Computed values

Ni2GeSi (P21/m), (10-1) surface, no spin by DFT-r2SCAN → surface energy 1.66 J/m²
(01-15) Ra3Bi2O8 surface (R-3m) by DFT-r2SCAN → surface energy 0.51 J/m²
(01-14) Ba3La2O6 surface (P-3m1) by DFT-r2SCAN → surface energy 0.61 J/m²
(20-21) BaMg6Zn4 surface (P-6m2) by DFT-r2SCAN → surface energy 0.82 J/m²
(011) ZrAsS surface (Immm) by r2SCAN+rVV10 → surface energy 0.81 J/m²
NiRhSb6 (C2/m), (10-1) surface, no spin by DFT-PBEsol → surface energy 0.72 J/m²
AlB2-type BaGa2 (P6/mmm), (10-11) surface by r2SCAN+rVV10 → surface energy 0.79 J/m²
hcp Hf (P63/mmc), (20-21) surface by DFT-r2SCAN → surface energy 2.07 J/m²
(10-1) Zr2SeS2 surface (C2/m) by DFT-r2SCAN → surface energy 0.51 J/m²
(010) Dy3S2Cl5 surface (Pnma) by r2SCAN+rVV10 → surface energy 0.33 J/m²
(10-14) CuSnPTe surface (R3m) by r2SCAN+rVV10 → surface energy 0.61 J/m²
(21-31) BaPd5 surface (P6/mmm) by DFT-r2SCAN → surface energy 1.29 J/m²
(140) PrScO3 surface (Pnma) by DFT-r2SCAN → surface energy 1.54 J/m²
(11-20) Hf3NbMn8 surface (P3m1) by DFT-r2SCAN → surface energy 2.18 J/m²
(10-12) Zr2MnFe3 surface (P6_3/mmc) by DFT-r2SCAN → surface energy 2.35 J/m²
Ta2VS6 (Cm), (13-2) surface by r2SCAN+rVV10 → surface energy 0.81 J/m²
TiSnS3 (Pnma), (101) surface by r2SCAN+rVV10 → surface energy 0.32 J/m²
(10-13) Ni2Ga surface (P6_3/mmc), spin polarization neglected by DFT-r2SCAN → surface energy 1.89 J/m²
(211) chalcopyrite AgGaS2 surface by r2SCAN+rVV10 → surface energy 0.71 J/m²
(10-1) Ba24Zr5WO36 surface (P-3) by DFT-r2SCAN (remark: perhaps lowered by a distortion) → surface energy 0.71 J/m²
MgHgSi2As4 (I-4), (110) surface by DFT-r2SCAN → surface energy 0.63 J/m²
(0001) Pb4SnTeS4 surface (R3m) by r2SCAN+rVV10 → surface energy 0.40 J/m²
(100) MgCu4In surface (F-43m) by DFT-r2SCAN → surface energy 1.31 J/m²
(10-11) Sr3Ag2 surface (R-3) by DFT-r2SCAN → surface energy 0.46 J/m²